Simulation summary

Q: What does DFT (r2SCAN) give for Cs2CuBi (Cmcm, #63)?
A: The calculated density is 5.25 g/cm3, the energy above the convex hull of competing phases is 77 meV atom⁻¹ and the atomisation energy per atom is 2.21 eV per atom.

Q: What does r²SCAN+rVV10 give for KCdSb (P6_3/mmc, #194)?
A: The total magnetic moment per atom is 0.00 μB/atom.

Q: What does r²SCAN+rVV10 give for Nb4Ru2C (P4/mmm, #123)?
A: The calculated density is 9.26 g/cm3, the atomisation energy per atom is 7.21 eV per atom and the N(EF) is 0.62 per eV per atom.

Q: What does r²SCAN+U give for maxwellite (NaFe(AsO4)F)?
A: The calculated density is 4.05 g/cm3 and the energy above the convex hull of competing phases is -41 meV atom⁻¹.

Task: estimate the DFT (r2SCAN) result for Tl2CuNiF6 (P4/mmm, #123).
Answer: calculated density 7.79 g/cm3, energy above the convex hull of competing phases 25 meV atom⁻¹ and atomisation energy per atom 3.80 eV per atom

Task: estimate the DFT (r2SCAN) result for Ti5Ni11 (Amm2, #38).
Answer: ΔHf -0.39 eV per atom

Q: What does DFT-PBE give for Ba5Au4P5 (R-3m) (no spin)?
A: The ΔHf is -0.91 eV per atom.

Q: What does r²SCAN+U give for NiFe2F6 (Cmmm, #65)?
A: The calculated density is 4.42 g/cm3 and the energy above the convex hull of competing phases is 5 meV atom⁻¹.

Task: estimate the DFT (r2SCAN) result for WReB4 (Pmm2, #25).
Answer: bulk modulus B 331 GPa

Q: What does DFT-PBEsol give for LiSrC2N (Pm, #6)?
A: The total magnetic moment per atom is 0.00 μB/atom.

Q: What does DFT (r2SCAN) give for thallium oxychloride (Pmmn, #59)?
A: The O-p weight at the VB edge is 82 %.

Task: estimate the HSE06+D3 result for rutile platinum(IV) oxide.
Answer: ΔHf -0.43 eV per atom
In experiments on PtO2 (phase not stated), the formation enthalpy is -134 kJ/mol, or -0.464 eV/atom (298 K).